Calculated properties

CaF2-type CoSi2, +2% uniaxial strain parallel to [111] by GFN1-xTB (tight binding) → softest optical mode frequency at q = 0 (negative if unstable) 296.7 cm-1
cubic CdF2, same cell size and shape as CaF2 by r2SCAN+D3(BJ) (remark: doubtful) → softest optical mode frequency at q = 0 (negative if unstable) 219.1 cm-1
V4GeSn3 (P2/m) by PET-OMat-S (machine-learned potential) → softest optical mode frequency at q = 0 (negative if unstable) -71.32 cm-1
ordered GaSe0.25S0.75 (Pm, #6) by DFT-PBEsol → softest optical mode frequency at q = 0 (negative if unstable) 61.27 cm-1, mean electronic dielectric constant ε_∞ 7.714, long-wavelength refractive index n_∞ averaged over polarisation directions 2.777
ordered Sc0.5Ga0.5N (P3m1, #156) by DFT-PBEsol → softest optical mode frequency at q = 0 (negative if unstable) 144.7 cm-1, mean electronic dielectric constant ε_∞ 6.605, long-wavelength refractive index n_∞ averaged over polarisation directions 2.570, birefringence Δn (n_e − n_o) -0.039
ordered CdTe0.5Se0.5 (P-4m2, #115) by DFT-PBE → softest optical mode frequency at q = 0 (negative if unstable) 38.65 cm-1
GaInCdS4 (P222, #16) by DFT-PBEsol → softest optical mode frequency at q = 0 (negative if unstable) 56.73 cm-1, mean electronic dielectric constant ε_∞ 6.147, long-wavelength refractive index n_∞ averaged over polarisation directions 2.479
Ni2Pd2GeSi3 (Pm, #6) by MACE-MPA-0 (machine-learned potential) → softest optical mode frequency at q = 0 (negative if unstable) 94.02 cm-1
Ge2SiC (Pmm2) by PET-MAD-S 1.6 (machine-learned potential) (remark: doubtful: it relaxed to a cell whose proportions differ from the given one's by over 8%) → softest optical mode frequency at q = 0 (negative if unstable) 145.6 cm-1
Cd4SSe2Te (P3m1, #156) by DFT-PBEsol → softest optical mode frequency at q = 0 (negative if unstable) 18.66 cm-1
ScAlN2 (P3m1) by DFT-PBEsol → softest optical mode frequency at q = 0 (negative if unstable) 207.4 cm-1, mean electronic dielectric constant ε_∞ 5.936, long-wavelength refractive index n_∞ averaged over polarisation directions 2.436, birefringence Δn (n_e − n_o) -0.003
NbZr2HfO8 (Pmm2, #25) by CHGNet 0.3.0 (machine-learned potential) → softest optical mode frequency at q = 0 (negative if unstable) -76.56 cm-1
TaZrCl6 (Fm-3m, #225) by SevenNet-0 (machine-learned potential) → softest optical mode frequency at q = 0 (negative if unstable) -83.52 cm-1
wurtzite CdTe (P63mc, #186) by PBE+D3(BJ) → softest optical mode frequency at q = 0 (negative if unstable) 21.47 cm-1
RbN2 (I4/mmm), -0.75% biaxial strain in the (100) plane by DFT (LDA) → softest optical mode frequency at q = 0 (negative if unstable) 192.4 cm-1
Hf2SrBaO6 (Imm2, #44), at 20 GPa by DFT-PBEsol → softest optical mode frequency at q = 0 (negative if unstable) -31.30 cm-1, mean electronic dielectric constant ε_∞ 4.694, long-wavelength refractive index n_∞ averaged over polarisation directions 2.167
ZrTiS4 (P-3m1), +5.4% shear strain between [0001] and [1-100] by PBE+D3(BJ) → softest optical mode frequency at q = 0 (negative if unstable) 29.10 cm-1
YAlO3 (P3m1, #156), at 2 GPa by PET-OMAD-S+D3(BJ) (machine-learned potential) → softest optical mode frequency at q = 0 (negative if unstable) 149.9 cm-1
Ga2AlPtEu (Imm2, #44) by MACE-MPA-0 (machine-learned potential) → softest optical mode frequency at q = 0 (negative if unstable) 65.03 cm-1
ZnCdSSe (P3m1, #156), -1.6% uniaxial strain parallel to [0001] by DFT (LDA) → softest optical mode frequency at q = 0 (negative if unstable) 42.30 cm-1
CuIn (R-3m), at 20 GPa by DFT-PBE → softest optical mode frequency at q = 0 (negative if unstable) 130.5 cm-1
hexagonal diamond Si, ε_biax = +1.2% in the (0001) plane by SCC-DFTB (tight binding) → softest optical mode frequency at q = 0 (negative if unstable) 126.3 cm-1
ZnMg2O3 (I4/mmm, #139), +1.5% biaxial strain in (001), no Poisson relaxation by DFT-PBEsol → softest optical mode frequency at q = 0 (negative if unstable) 153.0 cm-1, mean electronic dielectric constant ε_∞ 3.903, long-wavelength refractive index n_∞ averaged over polarisation directions 1.976, birefringence Δn (n_e − n_o) -0.035
NiCoGeSi (Pm, #6) by MACE-MPA-0 (machine-learned potential) → softest optical mode frequency at q = 0 (negative if unstable) 121.9 cm-1